Computed values

## WC-type TaAs
PBEsol results
formation enthalpy: -0.60 eV atom⁻¹

## MoW3S2Se6, two-dimensional (2D) nanosheet, -3% in-plane biaxial strain
PBE results
mean nearest-neighbour distance: 2.463 Å
height difference Δz between the highest and lowest atoms: 3.482 Å
shortest center-to-vertex distance in the Se coordination polyhedron: 2.522 Å
maximum first-shell Se–neighbour separation r_max: 2.539 Å

## GeP2Te4 [I-4m2, No. 119], under an applied pressure of 4 GPa
PBEsol results
computed band gap E_g: 0.00 eV

## Si-I
HSE06 results
computed band gap E_g: 1.15 eV
experiment: band gap 1.11 eV (diamond, 298 K)